We ran PET-OMat-S (machine-learned potential) on monoclinic ZrGeSi4N8 in Pm, No. 6 (remark: doubtful: the cell and its end members may not have kept one structure) and found that its energy of mixing from GeSi2N4 and ZrSi2N4 in the P21/m structure is 40.94 meV/atom.